Se on the Te site (Se(Te)) (8-fold site) in Ni₆GeTe₂ (I4mm, #107) (1 in 8) was studied in r2SCAN+SOC (remark: doubtful: it includes the strain energy of another functional's geometry), where its energy of substitution equals -0.17 eV. Within HSE06+D3(BJ), Se on the S site (Se(S)) (site 1 of 8) in TaW₂MoS₈ (Cm, #8) (1 in 32) (remark: doubtful: it includes the strain energy of another functional's geometry) is found to have an energy of substitution of 0.48 eV. Cd substituting for Co in Y2CoNiB2N2 (P-4m2) (1 in 4) was studied in r²SCAN, where its energy of substitution equals 2.49 eV. N substituting for C in Ti2RhC (R-3m) (1 in 7) was studied in HSE06, where its energy of substitution equals -1.95 eV. Hf on the La site (Hf(La)) in La₂Pt₃Ga₄Al (P-4m2, #115) (1 in 8) was studied in HSE06 (remark: doubtful), where its energy of substitution equals 1.77 eV. Sn on the As site (Sn(As)) (site 1 of 4) in In₅AlN₂As₄ (P3m1, #156) (1 in 12) was studied in HSE06, where its energy of substitution equals 1.80 eV. P on the Pd site (P(Pd)) in NiAs-type palladium monotelluride (1 in 16) was studied in HSE06, where its energy of substitution equals 2.19 eV. Cu on the Co site (Cu(Co)) in TiIrCo₄ (F-43m, #216) (1 in 16) was studied in AM05 (remark: doubtful: it includes the strain energy of another functional's geometry), where its energy of substitution equals 0.42 eV. Co on the Fe site (Co(Fe)) in LaFeSn₃ (I4mm, #107) (1 in 5) was studied in r²SCAN, where its energy of substitution equals -0.88 eV. Ga substituting for Sb (4-fold site) in Sr2Ir4InSb3 (C222) (1 in 9) was studied in PET-MAD-S 1.6 (machine-learned potential), where its energy of substitution equals 0.15 eV. Within PET-OMat-S (machine-learned potential), Sn on the Si site (Sn(Si)) in ZnIn₆SiN₈ (P-42m, #111) (1 in 4) is found to have an energy of substitution of 2.66 eV. Hg substituting for Ag in delafossite AgAlO2 (R-3m) (1 in 7) was studied in PBEsol, where its energy of substitution equals 0.83 eV. Ti on the Nb site (Ti(Nb)) in HfNbCS (P-6m2, #187) (1 in 8) was studied in r2SCAN+SOC, where its energy of substitution equals -0.96 eV. Within BLYP, Nb on the Ta site (Nb(Ta)) in Zr₂TaMoC₄ (P1, #1) (1 in 4) (remark: doubtful: it includes the strain energy of another functional's geometry) is found to have an energy of substitution of 0.12 eV. S on the Sb site (S(Sb)) in Sc₄AsSbBi₂ (P2/m, #10) (1 in 4) was studied in SevenNet-0 (machine-learned potential), where its energy of substitution equals -2.27 eV. Within HSE06+D3(BJ), Nb on the Hf site (Nb(Hf)) (site 1 of 3) in Hf₃Ti₂Se₉Te (P3m1, #156) (1 in 9) (remark: doubtful: it includes the strain energy of another functional's geometry) is found to have an energy of substitution of 2.29 eV. Cu on the Pd site (Cu(Pd)) in δ-Pd₂Al₃ (1 in 18) was studied in vdW-DF-cx (remark: doubtful: it includes the strain energy of another functional's geometry), where its energy of substitution equals 1.29 eV. Pb on the Ga site (Pb(Ga)) in ScIrGa (Pnma, #62) (1 in 8) was studied in LDA (remark: doubtful: it includes the strain energy of another functional's geometry), where its energy of substitution equals 1.50 eV. Within r2SCAN+D3(BJ), Na substituting for Ca in BaCaZnIn (F-43m) (1 in 8) (remark: doubtful) is found to have an energy of substitution of 0.89 eV. Within PET-OMat-S (machine-learned potential), Pd on the Ir site (Pd(Ir)) (site 3 of 3) in W₂Ru₃Ir₃ (Pm, #6) (1 in 12) is found to have an energy of substitution of 0.78 eV. Within MACE-MPA-0 (machine-learned potential), O substituting for Cl (3-fold site) in Y2NCl3 (Pbcn) (1 in 12) is found to have an energy of substitution of -0.50 eV. Within r²SCAN, Pd on the Rh site (Pd(Rh)) in LaRhC₂ (P4₁, #76) (1 in 8) is found to have an energy of substitution of 0.58 eV. Nb on the Ta site (Nb(Ta)) in Hf₂Ta₂CN₃ (P-3m1, #164) (1 in 8) was studied in optPBE-vdW, where its energy of substitution equals -0.10 eV. Ca on the Mg site (Ca(Mg)) (site 2 of 2) in Mg₄ScSe₅ (I4/mmm, #139) (1 in 20) was studied in SevenNet-0 (machine-learned potential), where its energy of substitution equals -1.50 eV. Within AM05, Bi substituting for S (site 4 of 4) in Cd4HgS4Se (P1) (1 in 12) (remark: doubtful: it includes the strain energy of another functional's geometry) is found to have an energy of substitution of 2.68 eV. Vanadium on the Te site (site 2 of 2) in weberite-type Ag₂Te₂O₇ (1 in 8) was studied in r2SCAN+SOC (remark: doubtful: it includes the strain energy of another functional's geometry), where its energy of substitution equals -5.11 eV. Within HSE06, Ge substituting for Pt in L11 PtCu (R-3m) (1 in 16) (remark: doubtful) is found to have an energy of substitution of 0.19 eV. Within HSE06, S on the Se site (S(Se)) in CrSeI (P2₁/m, #11) (1 in 8) (remark: doubtful: it includes the strain energy of another functional's geometry) is found to have an energy of substitution of -0.18 eV. Zn on the Cu site (Zn(Cu)) in Pd₆CuAs (C2/m, #12) (1 in 4) was studied in PBEsol, where its energy of substitution equals -0.69 eV. Pb on the Cd site (Pb(Cd)) in rock-salt cadmium monoxide (1 in 16) was studied in PET-MAD-S 1.6 (machine-learned potential), where its energy of substitution equals 0.71 eV. Ta on the Nb site (Ta(Nb)) in ZrNbRuC (P-6m2, #187) (1 in 8) was studied in r²SCAN, where its energy of substitution equals -0.18 eV. Sc substituting for Cu in T′-La2CuO4 (I4/mmm) (1 in 5) was studied in MACE-MPA-0 (machine-learned potential), where its energy of substitution equals -5.28 eV.